Calculated properties

Calculations on the reaction [C4H9S]* + SiH3(NiPr2) → NiPr2* + [C4H9S]SiH3 (SiH3(NiPr2) = (diisopropylamino)silane) at a full inhibitor layer of butanethiol (bound by BuSH → C4H9S* + ½ H2; 5.7 per nm²), less one molecule per cell, on bare Ru(0001) slab (1.57 nm² cell, gas at 10 Pa) with transition-state theory on rev-vdW-DF2//r2SCAN+rVV10 (remark: not checked against measurements; from a constrained structure, not a true saddle; with estimated vibrations) yield a common logarithm of the forward reaction rate coefficient (per second, from the adsorbed state) at 250 °C of -23.5.